Q: What does DFT-PBE give for a 2D sheet of tantalum(IV) sulfide (TaS2)?
A: The work function φ is 5.91 eV.

Q: What does DFT-PBE give for a 2D sheet of lead monoxide (PbO) (+3% uniaxial strain in its plane, at right angles to a shortest lattice vector)?
A: The ⟨dNN⟩ is 2.340 Å, the thickness excluding van der Waals radii is 2.380 Å, the smallest first-neighbour distance of oxygen is 2.340 Å, the longest O bond length in the first coordination shell is 2.376 Å and the transverse in-plane strain ε_trans is -2.939 %.

Task: estimate the PBE+U result for EuDy2O4 (space group Pnma).
Answer: ΔEf -3.74 eV/atom

Q: What does mBJ give for ordered Sn0.5Si0.5O2 (space group P2, No. 3)?
A: The directionally averaged hole effective mass (harmonic mean) is 9.335 m₀.

Task: estimate the LAK result for ordered Ge0.625Si0.375 (space group R3m, No. 160) (remark: doubtful: it includes the strain energy of another functional's geometry).
Answer: ΔEf 0.04 eV/atom

Task: estimate the DFT-PBEsol result for Hf2Zr2C3N (space group R-3m, No. 166) (-2.4% biaxial strain in the (0001) plane).
Answer: D(E) averaged from about 0.2 eV below to about 0.2 eV above EF 0.182 states/eV per atom, E_strained − E_unstrained 25.86 meV/atom and average in-plane stress (tensile positive) -14.35 GPa

Task: estimate the DFT-PBEsol result for K2TaBiO6 (space group Fm-3m, No. 225) (on the lattice of K2TaNbO6).
Answer: static dielectric constant κ 22.1

Q: What does DFT-HSE06 give for CdCl2-type cobalt dichloride (-2.25% biaxial strain in the (0001) plane)?
A: The magnetic moment is 1.00 μB/atom.

Measurements on HgTe (F-43m) find a density of 8.17 g/cm³.
Q: What does DFT-PBE give for HgTe (space group P3221)?
A: The lattice constant a is 4.740 Å, the lattice parameter c is 10.41 Å, the density ρ is 8.073 g/cc and the ⟨dNN⟩ is 2.744 Å.

Q: What does DFT-PBE give for L12 NbRu3?
A: The volume per atom is 14.7 A^3/atom.

Q: What does DFT (LDA) give for LiAuSb (space group F-43m, No. 216)?
A: The volume per atom is 20.5 A^3/atom.

As measured, unstrained GaN (zincblende, F-43m) has a band gap of 3.23 eV (298 K).
Q: What does HSE06@PBE give for zinc-blende GaN (space group F-43m) (+2% biaxial strain in the (001) plane)?
A: The computed direct band gap is 2.759 eV.

Task: estimate the r²SCAN+rVV10 result for AgSbO2 (space group P4mm, No. 99).
Answer: computed band gap Eg 0.81 eV

In the lab, unstrained InGaO3 (β-Ga2O3 type, C2/m) shows a band gap of 3.3 eV (approximate).
Q: What does PBE+D4 give for InGaO3 (space group R3c) (+1% biaxial strain in the (10-10) plane)?
A: The computed direct band gap is 1.677 eV.

Q: What does DFT-PBEsol give for ordered AlP0.6As0.4 (space group Cm, No. 8)?
A: The volume per atom is 21.4 A^3/atom.

Q: What does DFT-PBE give for InAgO (space group Cmme, No. 67)?
A: The volume per atom is 20.7 A^3/atom.

Q: What does DFT-PBEsol give for InGaAl2N4 (space group P-42m, No. 111)?
A: The volume per atom is 11.8 A^3/atom.

Task: estimate the revTPSS result for PtAg4 (space group Im-3m, No. 229) (remark: doubtful: it includes the strain energy of another functional's geometry).
Answer: ΔEf 0.61 eV/atom

Task: estimate the MACE-MPA-0 (machine-learned potential) result for Ni3AuIn2 (space group P-3m1, No. 164).
Answer: G_VRH 36.76 GPa, modulus of elasticity (Hill average) 101.1 GPa, elastic stiffness c11 216.5 GPa, elastic stiffness c12 110.6 GPa, elastic stiffness c13 79.92 GPa and elastic stiffness c33 241.8 GPa

Task: estimate the r²SCAN+D3(BJ) result for InBAsSb (space group R3m, No. 160) (remark: doubtful: it includes the strain energy of another functional's geometry).
Answer: ΔEf 0.13 eV/atom

Task: estimate the DFT-PBE result for LT-TiPtGe (+1.6% biaxial strain in the (001) plane).
Answer: computed band gap Eg 0.79 eV

Task: estimate the DFT-PBEsol result for CrTiCO (space group Cm, No. 8).
Answer: average O-site bond length (6 nearest neighbors) 2.234 Å

Task: estimate the DFT-PBE result for Sc8InGaAl2N12 (space group P-1, No. 2) (-4.5% biaxial strain in the (001) plane, other dimensions held).
Answer: lowest q = 0 optical phonon frequency ν_opt (minus sign if imaginary) 146.6 cm^-1

Q: What does DFT (LDA) give for zinc silicon nitride (ZnSiN2) (space group P3m1, No. 156) (+2% uniaxial strain along [0001], other dimensions held)?
A: The directionally averaged hole effective mass (harmonic mean) is 0.700 m₀, the E_strained − E_unstrained is 5.403 meV/atom and the uniaxial stress σ (positive in tension) is 8.319 GPa.

Task: estimate the MACE-MPA-0 (machine-learned potential) result for ZnPb3 (space group P6_3/mmc, No. 194).
Answer: ΔEf 0.12 eV/atom

Task: estimate the HSE03 result for a 2D sheet of ordered W0.5Mo0.5S2 (+1% uniaxial strain in its plane, at right angles to a shortest lattice vector).
Answer: ionization potential 6.12 eV

Task: estimate the r²SCAN+rVV10 result for WMo3S7Se (space group P3m1, No. 156).
Answer: me* 0.64 m₀

Task: estimate the mBJ result for NaCuH2S2 (space group Pccm, No. 49).
Answer: computed direct band gap 2.820 eV

Task: estimate the PET-MAD-S 1.6 (machine-learned potential) result for LaFeSi (space group P4/nmm, No. 129).
Answer: volume per atom 20.6 A^3/atom

Task: estimate the SCAN result for wurtzite tin monocarbide (space group P6_3mc, No. 186).
Answer: computed band gap Eg 1.14 eV

Q: What does DFT-PBEsol give for ordered Hf0.5Zr0.5 (space group Pm-3m, No. 221)?
A: The density ρ is 10.42 g/cc, the ⟨dNN⟩ is 3.034 Å, the lattice constant a is 3.503 Å and the shortest Zr–X distance (X any atom) is 3.034 Å.

Task: estimate the DFT-PBE result for B27 titanium monosilicide (+2% uniaxial strain along [100], other dimensions held).
Answer: D(E) averaged from about 0.2 eV below to about 0.2 eV above EF 0.331 states/eV per atom, E_strained − E_unstrained 3.979 meV/atom and uniaxial stress σ (positive in tension) 4.164 GPa